Simulation summary

Calculations on the removal of one surface atom as CH2(g) on diamond(100)-(2×1), with one H on each dimer atom, after adsorbing 1.0 HCl per nm² (1.01 nm² cell) with r²SCAN+rVV10 (remark: not checked against measurements; a rebuilt layer, which a real surface needn't reach; an upper bound) yield a lowest removal energy found among the sites, with any ligands supplied by the surface of 5.92 eV.